Calculated properties

r2SCAN meta-GGA gives Al4Ni in No. 166 a resistivity times mean free path, ρλ (along c) of 7.055 10⁻¹⁶ Ω m².
DFT (PBEsol) predicts that InAgHf in No. 194 (using the HfPdIn cell parameters) has a resistivity times mean free path, ρλ (along c) of 4.939 10⁻¹⁶ Ω m².
DFT (PBEsol) predicts that Ga3Cu2Sr in No. 191 (using the SrPd2Ga3 cell parameters) has a resistivity times mean free path, ρλ (along c) of 12.78 10⁻¹⁶ Ω m².
r2SCAN meta-GGA predicts that In3P2As in No. 164 (+0.5% strain applied along the [0001] axis) has a resistivity times mean free path, ρλ (along c) of 12.51 10⁻¹⁶ Ω m², an energy relative to the unstrained cell of 0.196 meV/atom and a uniaxial stress, positive in tension of 0.457 GPa.
DFT (PBEsol) predicts that Cu3P2 in No. 115 has a resistivity times mean free path, ρλ (along c) of 14.60 10⁻¹⁶ Ω m².
r2SCAN meta-GGA gives SnZn2PtBa in No. 107 a resistivity times mean free path, ρλ (along c) of 24.17 10⁻¹⁶ Ω m².
DFT (PBEsol) gives Al2In in No. 139 a resistivity times mean free path, ρλ (along c) of 6.551 10⁻¹⁶ Ω m².
DFT (PBEsol) gives SrZnAgSn2 in I-4m2 (on the lattice of SrMgAgSn2) a resistivity times mean free path, ρλ (along c) of 30.43 10⁻¹⁶ Ω m².
r2SCAN meta-GGA gives Lu2Sn in P63/mmc a resistivity times mean free path, ρλ (along c) of 6.925 10⁻¹⁶ Ω m².
r2SCAN meta-GGA gives Ni2LaAs2 in No. 164 a resistivity times mean free path, ρλ (along c) of 15.27 10⁻¹⁶ Ω m².
DFT (PBEsol) predicts that YSrSi in No. 139 (using the SrYGa cell parameters) has a resistivity times mean free path, ρλ (along c) of 30.59 10⁻¹⁶ Ω m².
r2SCAN meta-GGA predicts that AlAu3 in No. 166 has a resistivity times mean free path, ρλ (along c) of 19.67 10⁻¹⁶ Ω m².
r2SCAN meta-GGA gives Cu2AgTi in No. 139 (using the TiRhCu2 cell parameters) a resistivity times mean free path, ρλ (along c) of 34.72 10⁻¹⁶ Ω m².
DFT (PBEsol) predicts that CuSrSi in No. 129 (using the SrIrSi cell parameters) has a resistivity times mean free path, ρλ (along c) of 33.42 10⁻¹⁶ Ω m².
r2SCAN meta-GGA gives RhZr3Hf2 in No. 166 (using the Hf2Ti3Rh cell parameters) a resistivity times mean free path, ρλ (along c) of 11.80 10⁻¹⁶ Ω m².
DFT (PBEsol) gives Cu2ScSi2 in No. 139 a resistivity times mean free path, ρλ (along c) of 17.82 10⁻¹⁶ Ω m².
r2SCAN meta-GGA predicts that Sn2LaGe2 in No. 164 (using the LaGa2Ge2 cell parameters) has a resistivity times mean free path, ρλ (along c) of 11.74 10⁻¹⁶ Ω m².
r2SCAN meta-GGA predicts that Ru3Nb2Y in No. 123 has a resistivity times mean free path, ρλ (along c) of 10.81 10⁻¹⁶ Ω m².
r2SCAN meta-GGA gives Cu4NiIr in No. 123 a resistivity times mean free path, ρλ (along c) of 17.19 10⁻¹⁶ Ω m².
DFT (PBEsol) predicts that Au5Ta in No. 123 has a resistivity times mean free path, ρλ (along c) of 15.74 10⁻¹⁶ Ω m².
r2SCAN meta-GGA predicts that SrNiGa3 in I4mm has a resistivity times mean free path, ρλ (along c) of 14.05 10⁻¹⁶ Ω m².
DFT (PBEsol) predicts that MgZr4Ag in P4/mmm (on the lattice of MgZr4Cu) has a resistivity times mean free path, ρλ (along c) of 20.00 10⁻¹⁶ Ω m².
DFT (PBEsol) predicts that Au3BaGe in No. 107 has a resistivity times mean free path, ρλ (along c) of 20.86 10⁻¹⁶ Ω m².
DFT (PBEsol) gives AgNi4Zr in No. 216 (biaxially strained by +2.4% in the (001) plane) a resistivity times mean free path, ρλ (along c) of 11.86 10⁻¹⁶ Ω m², an energy relative to the unstrained cell of 13.57 meV/atom and a mean in-plane stress, positive in tension of 6.790 GPa.
r2SCAN meta-GGA predicts that NiPdMg2 in No. 123 has a resistivity times mean free path, ρλ (along c) of 8.339 10⁻¹⁶ Ω m².
DFT (PBEsol) predicts that ZnAgCd2 in No. 99 has a resistivity times mean free path, ρλ (along c) of 9.549 10⁻¹⁶ Ω m².
r2SCAN meta-GGA predicts that Pt2CaB2C in No. 139 (using the SrPt2B2C cell parameters) has a resistivity times mean free path, ρλ (along c) of 27.62 10⁻¹⁶ Ω m².
DFT (PBEsol) predicts that Cu5Ag in No. 155 has a resistivity times mean free path, ρλ (along c) of 8.888 10⁻¹⁶ Ω m².
DFT (PBEsol) gives Ag2ZnSn in I-4m2 (remark: doubtful) a resistivity times mean free path, ρλ (along c) of 9.648 10⁻¹⁶ Ω m².
DFT-LDA predicts that hcp Zn in No. 194 has a resistivity times mean free path, ρλ (along c) of 7.417 10⁻¹⁶ Ω m².